Simulation summary

[LAK on r2SCAN geometries] amorphous In-Ga oxide (In:Ga = 1:5), Ga atom (bonded to 4 O and 1 H; to 4 O without the defect; 1.81 Å from the defect) at an O vacancy holding two H (charge +2; as one H on metal and a hydroxyl; the missing O was bonded to 1 In and 2 Ga; nearest metals Ga at 1.8 Å, Ga at 1.9 Å, In at 2.3 Å, Ga at 3.1 Å and Ga at 3.3 Å) (remark: such values missed their lab check; a learned potential made the glass; the sign means little, as η is near 1): C_Q(⁷¹Ga) = 10.8 MHz